DFT results

compound & symmetry & system & theory & remark & result \\
\hline
α-Al2O3 & R-3c & Ca on Al's site next to Hf on Al's site, charge +2, spin 1, about C1 symmetry, nucleus: Al with 6 O at 1.79 to 2.20 Å, 2.2 Å from the atom with the most spin & PBEsol on HSE06 geometries & - & quadrupole coupling eQVzz/h of ²⁷Al -6.80 MHz; net spin on the atom (in its Voronoi cell) -0.002 electrons \\
aluminium nitride & - & $\mathrm{Hf_{Al}}$–$\mathrm{v_{Al}}$ pair, charge -1, spin 1/2, about C1 symmetry, nucleus: Al with 4 N at 1.87 to 1.89 Å, 1.87 Å from the atom with the most spin & r²SCAN on HSE06 geometries & the sign means little, as η is near 1 & quadrupole coupling eQVzz/h of ²⁷Al 3.08 MHz \\